First-principles data

pentaniobium trisilicide (space group I4/mcm), temperature: 1600; PET-MAD; average coefficient of linear thermal expansion between 300 K and 1600 K from MD simulations using a universal machine-learning potential: 8.9 ×10⁻⁶ K⁻¹; α_max − α_min among the a, b and c axes (300 K to 1600 K, uMLIP-MD): 5.8 ×10⁻⁶ K⁻¹
B4NiNp (space group Pbam), temperature: 1600; PET-OMat; average coefficient of linear thermal expansion between 300 K and 1600 K from MD simulations using a universal machine-learning potential: 11.7 ×10⁻⁶ K⁻¹; α_max − α_min among the a, b and c axes (300 K to 1600 K, uMLIP-MD): 8.6 ×10⁻⁶ K⁻¹
Ni7O8 (space group Fm-3m), temperature: 1600; PET-OMat; average coefficient of linear thermal expansion between 300 K and 1600 K from MD simulations using a universal machine-learning potential: 15.5 ×10⁻⁶ K⁻¹; α_max − α_min among the a, b and c axes (300 K to 1600 K, uMLIP-MD): 0.0 ×10⁻⁶ K⁻¹
B3Ni3Rh3Ti (space group P63mc), temperature: 1600; PET-MAD; average coefficient of linear thermal expansion between 300 K and 1600 K from MD simulations using a universal machine-learning potential: 11.6 ×10⁻⁶ K⁻¹; α_max − α_min among the a, b and c axes (300 K to 1600 K, uMLIP-MD): 4.0 ×10⁻⁶ K⁻¹
Al3FeO6 (space group R3), temperature: 1600; PET-OMat, by classical dynamics; average coefficient of linear thermal expansion between 300 K and 1600 K from MD simulations using a universal machine-learning potential: 11.8 ×10⁻⁶ K⁻¹
hafnium oxide (space group C2/m), temperature: 1600; PET-MAD; average coefficient of linear thermal expansion between 300 K and 1600 K from MD simulations using a universal machine-learning potential: 4.9 ×10⁻⁶ K⁻¹; α_max − α_min among the a, b and c axes (300 K to 1600 K, uMLIP-MD): 3.0 ×10⁻⁶ K⁻¹
Al4CePt4 (space group P4/nmm), temperature: 1600; PET-OMat; average coefficient of linear thermal expansion between 300 K and 1600 K from MD simulations using a universal machine-learning potential: 16.6 ×10⁻⁶ K⁻¹; α_max − α_min among the a, b and c axes (300 K to 1600 K, uMLIP-MD): 23.4 ×10⁻⁶ K⁻¹
B4TiV (space group P6/mmm), temperature: 1600; PET-MAD; average coefficient of linear thermal expansion between 300 K and 1600 K from MD simulations using a universal machine-learning potential: 10.4 ×10⁻⁶ K⁻¹; α_max − α_min among the a, b and c axes (300 K to 1600 K, uMLIP-MD): 5.6 ×10⁻⁶ K⁻¹